Calculated properties

Within r2SCAN with semicore states, an O atom (bonded to 2 In and 1 Zn at 1.90 to 2.16 Å) in underdense amorphous InGaZnO4 of density 5.53 g/cm³ (quenched structure 4, no defects) (remark: such values missed their lab check; a learned potential made the glass) is found to have a C_Q (e²qQ/h) of ¹⁷O of 4.87 MHz.
Within HSE06 on r2SCAN geometries, an O atom (bonded to 4 In; 2.67 Å from the defect) at an O vacancy (charge +2; the missing O was bonded to 1 In and 3 Zn; nearest metals Zn at 2.2 Å, Zn at 2.6 Å, In at 2.7 Å, Zn at 2.7 Å and Zn at 3.3 Å) in amorphous multicomponent oxide with In, Ga and Zn cations in a mole ratio of 3:1:1 (remark: such values missed their lab check; a learned potential made the glass) is found to have a C_Q (e²qQ/h) of ¹⁷O of 4.12 MHz.
An O atom (bonded to 3 In; 3.17 Å from the defect) at an O vacancy (charge 0; the missing O was bonded to 2 In and 2 Zn; nearest metals Zn at 1.8 Å, In at 1.9 Å, Zn at 2.2 Å, In at 2.5 Å and In at 2.9 Å) in amorphous In-Ga-Zn oxide (In:Ga:Zn = 2:1:2) was studied in HSE06 on r2SCAN geometries (remark: such values missed their lab check; a learned potential made the glass; it may ionize in a larger cell), where its C_Q (e²qQ/h) of ¹⁷O equals 5.08 MHz.
An O atom (bonded to 2 In and 1 Ga at 1.86 to 2.14 Å) in amorphous indium gallium oxide with an atomic In:Ga ratio of 3:1 (quenched structure 3, no defects) was studied in r2SCAN meta-GGA (remark: such values missed their lab check; a learned potential made the glass), where its C_Q (e²qQ/h) of ¹⁷O equals 5.41 MHz and its asymmetry parameter η of the electric field gradient tensor equals 0.24.
Within r2SCAN meta-GGA, an O atom (bonded to 1 In and 2 Ga; 3.45 Å from the defect) at an O vacancy (charge +2; the missing O was bonded to 2 In, 1 Ga and 1 Zn; nearest metals Ga at 2.1 Å, In at 2.3 Å, Zn at 2.5 Å, In at 2.7 Å and Ga at 3.6 Å) in amorphous multicomponent oxide with In, Ga and Zn cations in a mole ratio of 1:3:2 (remark: such values missed their lab check; a learned potential made the glass; includes a lasting rearrangement of the glass) is found to have a C_Q (e²qQ/h) of ¹⁷O of 5.13 MHz and an asymmetry parameter η of the electric field gradient tensor of 0.53.
Within HSE06 on r2SCAN geometries, an O atom (bonded to 3 In and 1 Zn; 3.44 Å from the defect) at an O vacancy (charge 0; the missing O was bonded to 2 In, 1 Ga and 1 Zn; nearest metals Zn at 1.4 Å, In at 2.3 Å, In at 2.4 Å, Ga at 2.4 Å and Zn at 3.5 Å) in amorphous multicomponent oxide with In, Ga and Zn cations in a mole ratio of 2:1:1 (remark: such values missed their lab check; a learned potential made the glass; it may ionize in a larger cell) is found to have a C_Q (e²qQ/h) of ¹⁷O of 2.21 MHz.
Within HSE06 on r2SCAN geometries, an O atom (bonded to 4 In at 2.10 to 2.18 Å) in amorphous indium zinc oxide with an atomic In:Zn ratio of 1:1 (quenched structure 2, no defects) (remark: such values missed their lab check; a learned potential made the glass; the sign means little, as η is near 1) is found to have a C_Q (e²qQ/h) of ¹⁷O of 1.55 MHz.
An O atom (bonded to 2 In and 1 Ga; 2.86 Å from the defect) at an O vacancy holding one H (charge +1; as H on metal; the missing O was bonded to 3 In and 1 Zn; nearest metals Zn at 2.0 Å, In at 2.2 Å, In at 2.5 Å, In at 2.5 Å and In at 3.6 Å) in amorphous multicomponent oxide with In, Ga and Zn cations in a mole ratio of 3:1:2 was studied in LAK on r2SCAN geometries (remark: such values missed their lab check; a learned potential made the glass), where its C_Q (e²qQ/h) of ¹⁷O equals 5.06 MHz.
Within r2SCAN meta-GGA, an O atom (bonded to 3 In and 1 Ga at 1.96 to 2.21 Å) in amorphous indium gallium oxide with an atomic In:Ga ratio of 1:1 (quenched structure 3, no defects) (remark: such values missed their lab check; a learned potential made the glass) is found to have a C_Q (e²qQ/h) of ¹⁷O of 2.98 MHz and an asymmetry parameter η of the electric field gradient tensor of 0.70.
Within HSE06 on r2SCAN geometries, an O atom (bonded to 4 In; to 3 In without the defect; 2.77 Å from the defect) at interstitial H (charge -1; as H on metal; nearest metals In at 1.9 Å, Ga at 2.4 Å, In at 2.6 Å, Ga at 2.9 Å and In at 3.0 Å) in amorphous indium gallium oxide with an atomic In:Ga ratio of 2:1 (remark: such values missed their lab check; a learned potential made the glass; usually not the lowest form at this charge; the sign means little, as η is near 1) is found to have a C_Q (e²qQ/h) of ¹⁷O of -2.99 MHz.
An O atom (bonded to 4 Zn at 1.95 to 2.04 Å) (the lower in coupling of 2 such) in amorphous indium zinc oxide with an atomic In:Zn ratio of 1:5 (quenched structure 1, no defects) was studied in r2SCAN with semicore states (remark: such values missed their lab check; a learned potential made the glass), where its C_Q (e²qQ/h) of ¹⁷O equals -2.12 MHz.
Within LAK on r2SCAN geometries, an O atom (bonded to 2 In and 2 Zn; 3.06 Å from the defect) at an O vacancy holding one H (charge -1; as H on metal; the missing O was bonded to 1 In, 2 Ga and 1 Zn; nearest metals Ga at 1.3 Å, In at 1.7 Å, Zn at 2.7 Å, Ga at 3.1 Å and Zn at 3.3 Å) in amorphous multicomponent oxide with In, Ga and Zn cations in a mole ratio of 2:1:3 (remark: such values missed their lab check; a learned potential made the glass; metals trap two of the electrons, and in HSE06 such forms are almost never as stable as charge +1; the sign means little, as η is near 1) is found to have a C_Q (e²qQ/h) of ¹⁷O of -1.94 MHz.